Calculated properties

r2SCAN+rVV10 predicts that K₃Ac₂Te₄I [P2₁/m] has a density of 4.07 g/cc and a cohesive energy (E_coh) of 3.85 eV per atom.